DFT results

Within AM05, neutral hydrogen at an interstitial site in tetragonal LiBeAs in P4/nmm (48-atom cell) (remark: doubtful) is found to have a M_tot per cell of 0.463 μ_B and a maximum local spin moment of 0.103 μ_B.

A neutral vacancy on the tin sublattice in cubic Ba2TiSnO6 in Fm-3m (40-atom cell) was studied in DFT (LDA) (remark: doubtful: the moment doesn't fit the electron count, so bands are partly filled on this k-mesh), where its M_tot per cell equals 3.333 μ_B and its maximum local spin moment equals 0.348 μ_B.